Computed values

According to transition-state theory on HSE06-D3(BJ)//r²SCAN+rVV10, the reaction O-H* + WF6 → O-WF5* + HF (first ligand exchange) on dried amorphous SiO2, with strained, exposed Si and 1.4 free OH per nm² (1.45 nm² surface cell) (remark: r2SCAN+rVV10 missed its lab check on barriers; may bind too strongly, as part of the slab is held; one patch of a glass that a learned potential made) has a log10 of the rate constant of crossing the barrier in s⁻¹ (from the adsorbed state, 100 °C) of 0.6, a log10 of the rate constant of crossing the barrier in s⁻¹ (from the adsorbed state, 200 °C) of 2.9, a log10 of the rate constant of crossing the barrier in s⁻¹ (from the adsorbed state, 300 °C) of 4.4 and a log10 of the rate constant of crossing the barrier in s⁻¹ (from the adsorbed state, 400 °C) of 5.5.